First-principles data

According to PBEsol ΔSCF on r²SCAN geometries, a lithium-on-zinc substitution neighboring an aluminum-on-zinc substitution (Li_Zn–Al_Zn) in cubic zinc monoselenide (charge 0, atom: Se with 1 Al at 2.37 Å, 2 Zn at 2.46 Å and 1 Li at 2.51 Å, 2.4 Å from the defect) (remark: such values missed their lab check, which had only other elements) has a Se 3d core-level shift (CLS) referenced to the ideal bulk crystal of 0.03 eV.
According to DFT-r2SCAN, an O atom (bonded to 1 In and 2 Ga; 3.70 Å from the defect) at interstitial H (charge -1; as H on metal; nearest metals In at 1.8 Å, Ga at 2.0 Å, Zn at 2.0 Å, Ga at 2.8 Å and Ga at 3.1 Å) in amorphous multicomponent oxide with In, Ga and Zn cations in a mole ratio of 3:2:1 (remark: such values missed their lab check; a learned potential made the glass; usually not the lowest form at this charge) has an electric quadrupole coupling constant C_Q of the O-17 nucleus of 4.26 MHz and a η (EFG) of 0.63.
According to DFT-r2SCAN, Ta self-diffusion along the Σ3 (112)[1-10] symmetric tilt grain boundary in bcc Ta (remark: this method missed its lab check) has an energy of formation of a Ta vacancy of 2.75 eV and an E_f(Ta_i) of 3.83 eV.
At the DFT-r2SCAN level, interstitial Na in Mo3Si (space group Pm-3n) shows a QTAIM atomic charge q(Na) of 0.66 e, an atomic magnetic moment of sodium of 0 Bohr magnetons, a relaxation volume ΔV_rel of 20.1 Å³, a nearest Na–Mo separation of 2.23 angstrom and a nearest Na–Si separation of 2.41 angstrom.
At the HSE06 ΔSCF on r²SCAN+rVV10 geometries level, an O atom (in C5H7O2; bonded to C, and to Si of the surface; one of 2 alike) of reacted acetylacetone (enol) (split into C5H7O2 (on Si) and H (on N)) on bare β-Si3N4(10-10) (coverage 0.76 per nm²) (remark: its lab check passed, but had no case like this; other products may be lower; less sure, as electrons probably drifted into a level that the hole pulls down) shows an O 1s binding energy (referenced to the vacuum level of the adsorbate-free surface, calibrated to one measured line) of 539.13 eV.
According to transition-state theory on rev-vdW-DF2//r²SCAN+rVV10, the etch step (*CH2)SiF3 + H2O(g) → *CH3 + SiF3(OH)(g) (H2O breaking the last Si-C back bond) on α-cristobalite SiO2(101) surface with 4.9 single silanols/nm² (1.63 nm² slab model) (remark: r2SCAN+rVV10 missed its lab check on barriers) has a log10 reaction rate (s⁻¹ per free site, from gas, 1 Torr, 25 °C) of -21.3, a log10 reaction rate (s⁻¹ per free site, from gas, 1 Torr, 250 °C) of -11.6, a log10 reaction rate (s⁻¹ per free site, from gas, 1 Torr, 600 °C) of -6.3, a log10 of the rate constant in s⁻¹ for reaction from the adsorbed state at 25 °C of -19.8, a log10 of the rate constant in s⁻¹ for reaction from the adsorbed state at 250 °C of -6.5 and a log10 of the rate constant in s⁻¹ for reaction from the adsorbed state at 600 °C of 0.5.
According to optB88-vdW//rev-vdW-DF2, HCOOH* → HCOO* + H* on Mo(110) precovered with 2.9 (CH3)3CN/nm² (lateral cell area: 1.75 nm²) (remark: the same calculation in rev-vdW-DF2 missed its lab check on clean surfaces' barriers; any barrier to entering the layer is left out) has a transition-state energy relative to the gas-phase reactant of -0.84 eV.
At the ωB97M-V//ωB97X-D3(BJ) level, gaseous Co(CO)2(NO)(py) (name: dicarbonyl(nitrosyl)(pyridine)cobalt) (remark: spin-contaminated) shows a Co 3d contribution to the orbital from which the electron is removed in vertical ionisation of 52 %, a N 2p contribution to the orbital from which the electron is removed in vertical ionisation of 21 %, an O 2p contribution to the orbital from which the electron is removed in vertical ionisation of 16 %, a C 2p contribution to the orbital from which the electron is removed in vertical ionisation of 6 % and an RMS radius of the orbital vacated by vertical ionization of 1.6 angstrom.
According to harmonic transition-state theory on rev-vdW-DF2, the bond-breaking step that turns adsorbed CH2N into adsorbed CH2 plus nitrogen adatom on Si/Ti-terminated Ti5Si3(0001) (remark: this method missed its lab check on barriers; the program warned about an electronic state; an adsorbed atom has sunk below the surface) has a log10 of the backward rate constant in site⁻¹ s⁻¹ at 300 °C and unit coverages of -21.2.
According to r²SCAN+rVV10, Al at the coincidence interface between Ir(111) and bilayer graphene (solute coverage of one atom per 0.83 nm², surface unit cells matched 13:16, relative rotation 13.9°, -0.5% and -0.5% strain on graphene) (remark: the same calculation in r2SCAN missed its lab check; an idealized interface, with no sites tried inside the graphene) has a solute-induced change in the work of separation per solute atom in the Rice-Wang model, solute on the Ir side after fracture (negative = embrittling) of -0.10 eV and a solute-induced change in work of separation, with the solute on the Ir side after fracture of -0.02 J/m2.
According to r²SCAN+rVV10//rev-vdW-DF2, the MoCl4–Cl bond-breaking step MoCl5* → MoCl4* + Cl* on Si-terminated t-MoSi2(112) with 6.5 CH3 nm⁻² preadsorbed (lateral cell area: 1.24 nm²) (remark: the same calculation in rev-vdW-DF2 missed its lab check on clean surfaces' barriers; the layer has a lower arrangement that the search missed; the surface itself rearranges; may include a further rebuilding of the surface; any barrier to entering the layer is left out) has a transition-state energy relative to the gas-phase reactant of -1.08 eV.
At the r²SCAN on r²SCAN+rVV10 geometries level, a free-standing (101) film of 8 cation layers cut from polar orthorhombic (Pca21) Hf0.5Zr0.5O2 (polar axis c, Hf and Zr in alternate planes, 1×2 cell, with 1 × (O²⁻ added on the positive face and O²⁻ taken off on the negative face) per 74 Å² cell) (remark: not checked against measurements) shows a surface energy σ (mean of both faces) of 1.81 J/m2, an energy measured from that of the bulk P21/c monoclinic structure of 574.6 meV per cation, a relative energy of the parent bulk polymorph, referenced to bulk monoclinic P21/c of 54.6 meV per cation and a ΔE_vac (P+ surface minus P− surface) of 0.69 eV.
According to DFT-r2SCAN, an O atom (bonded to 3 In and 1 Zn; 2.78 Å from the defect) at an O vacancy (charge +2; the missing O was bonded to 3 In and 1 Zn; nearest metals In at 2.3 Å, Zn at 2.4 Å, In at 2.7 Å, In at 2.8 Å and In at 3.0 Å) in amorphous InZnO_x (In/Zn = 2/1) (remark: such values missed their lab check; a learned potential made the glass; includes a lasting rearrangement of the glass) has an electric quadrupole coupling constant C_Q of the O-17 nucleus of 0.70 MHz and a η (EFG) of 0.84.
At the HSE06 ΔSCF level, an O atom (bonded to 3 Al at 1.78 to 1.93 Å; 2.3 Å from the defect's centre; 4.6 Å into the amorphous Al2O3 from the other interface) at an O vacancy (charge 0; 5.4 Å into the amorphous Al2O3 from the interface) in a stack of a-Al2O3 on (-201)-oriented β-Ga2O3 (remark: atoms' shifts narrowly missed their lab check; one small model of the interface; the glass has partly ordered) shows an O 1s core-level shift relative to the same atom in the defect-free structure of -0.53 eV.
At the DFT-r2SCAN level, Pca2₁ HfO2 with Sr on 6.25% and W on 6.25% of the cation sites (stress-free, one Hf28Sr2W2O64 SQS, monodomain, 1 = long axis, 3 = polarization direction with fluorite as the nonpolar reference) (remark: not checked against measurements) shows an elastic stiffness constant C11 of 301 GPa, an elastic stiffness constant C22 of 373 GPa, an elastic stiffness constant C33 of 370 GPa, an elastic stiffness constant C23 of 123 GPa, an elastic stiffness constant C13 of 90 GPa and an elastic stiffness constant C12 of 115 GPa.
According to rev-vdW-DF2, the reaction Al(CH3)3* → Al(CH3)2* + CH3* on Al-terminated D023-ZrAl3(110) (remark: this method puts whole depositions too far uphill) has a surface reaction energy ΔE, each adsorbate in its own cell of 0.03 eV.
At the LAK on r²SCAN geometries level, a Ga atom (bonded to 4 O; 3.75 Å from the defect) at an O vacancy (charge +2; the missing O was bonded to 2 Ga and 1 Zn; nearest metals Ga at 2.2 Å, Zn at 2.5 Å, Ga at 2.9 Å, Ga at 3.0 Å and Ga at 3.2 Å) in amorphous multicomponent oxide with In, Ga and Zn cations in a mole ratio of 1:4:1 (remark: such values missed their lab check; a learned potential made the glass; includes a lasting rearrangement of the glass) shows a ⁷¹Ga quadrupole coupling constant (C_Q) of 18.8 MHz.
At the rev-vdW-DF2 level, *NH2 + *O → *NH + *OH on Ir(100) shows a d_TS(N-H), breaking bond of 1.49 angstrom, a d(H–O) at the transition state for the incipient bond of 1.07 angstrom, an imaginary frequency of the transition state (magnitude, rigid slab) of 187 cm⁻¹, a net charge on the adsorbate at the saddle point (Bader partitioning) of -0.95 e and a change in forward activation energy on including zero-point energy of -0.11 eV.
At the r²SCAN+rVV10 level, one vanadium atom on free-standing graphene with a six-atom hole (one ring) whose 6 rim atoms each carry one fluorine atom (as-landed position, N_sheet = 72 with PBC) shows a work function Φ from the vacuum level on the atom's side of 3.68 eV.
According to optB88-vdW//rev-vdW-DF2, HCO on Rh(111) with 1.3 hfac nm⁻² preadsorbed (1.57 nm² cell, hfac: hexafluoroacetylacetonate) (remark: the same calculation in rev-vdW-DF2 missed its lab check on clean surfaces) has a reaction energy to form it from the gases CH4, H2O and H2 of 1.12 eV.
According to r²SCAN on HSE06 geometries, a cobalt-on-boron substitution (Co_B) in boron nitride (space group No. 216) (charge 0, spin 1, about Cs symmetry, nucleus: B with 4 N at 1.55 to 1.58 Å, 2.59 Å from the atom with the most spin, mean of 2 alike) has a nuclear quadrupole coupling constant of ¹¹B of -0.21 MHz and a spin-up minus spin-down electron count in the atom's Voronoi cell of 0.004 electrons.
At the G0W0@ωB97X-D3(BJ)//ωB97X-D3(BJ) level, gaseous SnCl3(OAc) (name: (acetato)trichlorotin) shows a binding energy of occupied level 1 counted down from the HOMO, degenerate levels counted once of 11.8 eV.
At the DFT-r2SCAN level, Ge on La's site next to interstitial O in hexagonal La2O3 (space group P-3m1) (charge -1, C1 but nearly Cs symmetry, local vibrational mode: the 4th highest of 5, mostly of atoms other than the defect's O) (remark: its lab check passed, but had no case like this; the structure may be metastable in r2SCAN; the structure changed as it relaxed) shows a wave number within the harmonic approximation of 636 cm⁻¹ and a harmonic wavenumber ν̃ with oxygen-18 substituted for one oxygen-16 atom at a distance of 2.88 Å from the defect's oxygen of 610 cm⁻¹.
According to r²SCAN on HSE06 geometries, a mercury-on-tin substitution (Hg_Sn) in rutile tin(IV) oxide (charge 0, spin 1, about D2h symmetry, nucleus: Sn with 6 O at 2.06 to 2.07 Å, 5.73 Å from the atom with the most spin, mean of 8 alike) has a spin-up minus spin-down electron count in the atom's Voronoi cell of 0.000 electrons.